* NiSi, (100) film, about 10 Å thick, with Al for the outermost Si: DFT-LDA work function 4.1 eV
* zinc-blende InSb (space group F-43m), (110) surface, 4.6 Å film: HSE03 electron affinity 3.6 eV [experimental value: electron affinity 4.59 eV (single crystal, (110) face, photoelectric threshold minus gap)]
* Mo4SeS3Te4, sheet: HSE06 hybrid DFT (remark: doubtful) electron affinity 3.3 eV
* Ir3Rh (100) surface (space group I4/mmm, No. 139), slab thickness = 3.8 Å: DFT (PBE) work function 5.5 eV